Within DFT-PBEsol, Cd4SeS3 in P-43m is found to have a direction-averaged hole mass mh (harmonic mean) of 0.225 m_e, a polycrystalline shear modulus in the Voigt-Reuss-Hill approximation of 16.84 GPa, an aggregate Young's modulus Y (VRH) of 46.13 GPa, a mixing energy relative to CdSe and CdS in the F-43m structure of 4.478 meV atom⁻¹, a Poisson's ratio (Voigt–Reuss–Hill average) of 0.369 and a polycrystalline longitudinal elastic wave velocity vl of 4.010 km s⁻¹.
TlBiF4 in P-421m, #113 was studied in mBJ, where its direction-averaged hole mass mh (harmonic mean) equals 0.972 m_e.
Tl3AlGa2Se5Te in Cm was studied in r²SCAN+D3(BJ), where its direction-averaged hole mass mh (harmonic mean) equals 0.199 m_e and its mixing energy relative to Tl3Ga3Se5Te and Tl3Al3Se5Te in the Cm structure equals -3.482 meV atom⁻¹.
An ultrathin sheet of Hf2SnS6 in C2/m, #12 (2 ML) was studied in PW91, where its direction-averaged hole mass mh (harmonic mean) equals 0.378 m_e.
Within PBE+D3(BJ), an ultrathin sheet of Sb2O2BrI in P4mm, #99 (2 ML) is found to have a direction-averaged hole mass mh (harmonic mean) of 0.470 m_e.
Within DFT-PBE, SnGeSi2O8 in Pm, #6 is found to have a direction-averaged hole mass mh (harmonic mean) of 1.394 m_e.
1T-HfS2 in P-3m1 was studied in GLLB-SC, where its direction-averaged hole mass mh (harmonic mean) equals 0.728 m_e.
Na2TaNbO6 in R3 was studied in DFT (LDA) (remark: doubtful), where its direction-averaged hole mass mh (harmonic mean) equals 4.707 m_e.
Ba3CaZr4O12 in P-42m, #111 was studied in DFT-PBEsol (remark: doubtful), where its direction-averaged hole mass mh (harmonic mean) equals 3.678 m_e.
Within DFT-PBE, BaPbSn2O6 in I-42m, #121 is found to have a direction-averaged hole mass mh (harmonic mean) of 1.808 m_e.
Within PBEsol+D3, an ultrathin sheet of BiSbSe2Te in C2/m, #12 (2 ML) is found to have a direction-averaged hole mass mh (harmonic mean) of 0.289 m_e.
AuAlSe2 in Pmn21, #31 was studied in PBE+D3(BJ), where its direction-averaged hole mass mh (harmonic mean) equals 0.258 m_e.
CdSnGe2O7 in C2 was studied in DFT-r2SCAN, where its direction-averaged hole mass mh (harmonic mean) equals 2.442 m_e.
Bi2BrI5 in Cm was studied in PBE+D3(BJ), where its direction-averaged hole mass mh (harmonic mean) equals 1.213 m_e, its polycrystalline shear modulus in the Voigt-Reuss-Hill approximation equals 5.78 GPa, its aggregate Young's modulus Y (VRH) equals 14.69 GPa and its Poisson's ratio (Voigt–Reuss–Hill average) equals 0.270.
CdHg2Zn5S8 in Pm was studied in PBE+D3(BJ), where its direction-averaged hole mass mh (harmonic mean) equals 0.390 m_e and its mixing energy relative to Hg3Zn5S8 and Cd3Zn5S8 in the Pm structure equals 0.115 meV atom⁻¹.
Within DFT-r2SCAN, In2AlGa3Sb2As4 in C2, #5 is found to have a direction-averaged hole mass mh (harmonic mean) of 0.068 m_e and a mixing energy relative to InAl2SbAs2 and InGa2SbAs2 in the Imm2 structure of 7.972 meV atom⁻¹.
Within r²SCAN+rVV10, Mg4Cd3O7 in C2/m, #12 is found to have a direction-averaged hole mass mh (harmonic mean) of 1.232 m_e.
Within DFT-PBE, Ga3Al2PSb2As2 in Cm, #8 is found to have a direction-averaged hole mass mh (harmonic mean) of 0.267 m_e and a mixing energy relative to Ga3Al2PAs4 and Ga3Al2PSb4 in the Cm structure of 14.55 meV atom⁻¹.
CsRb3H4 in Pm-3m, #221 was studied in DFT-PBEsol, where its direction-averaged hole mass mh (harmonic mean) equals 0.722 m_e, its polycrystalline shear modulus in the Voigt-Reuss-Hill approximation equals 8.50 GPa, its aggregate Young's modulus Y (VRH) equals 20.56 GPa, its maximum zone-centre vibrational frequency of the computational cell equals 594.8 cm⁻¹ and its mixing energy relative to RbH and CsH in the Fm-3m structure equals 9.252 meV atom⁻¹.
Within optB88-vdW, Na2TaNbS6 in R3, #146 is found to have a direction-averaged hole mass mh (harmonic mean) of 0.965 m_e.
ScInAlGaO6 in R3, #146 was studied in DFT-PBEsol (remark: doubtful), where its direction-averaged hole mass mh (harmonic mean) equals 3.849 m_e.
Al3AsP2 in Cmc21, #36 was studied in DFT-PBE, where its direction-averaged hole mass mh (harmonic mean) equals 0.385 m_e, its polycrystalline shear modulus in the Voigt-Reuss-Hill approximation equals 42.92 GPa, its aggregate Young's modulus Y (VRH) equals 108.7 GPa, its maximum zone-centre vibrational frequency of the computational cell equals 424.2 cm⁻¹ and its mixing energy relative to AlP and AlAs in the P63mc structure equals 2.737 meV atom⁻¹.
Within DFT-PBE, Si6Sn3GeC2 in P3 is found to have a direction-averaged hole mass mh (harmonic mean) of 0.332 m_e.
Sc2YInO6 in R3, #146 was studied in DFT-r2SCAN (remark: doubtful), where its direction-averaged hole mass mh (harmonic mean) equals 1.784 m_e.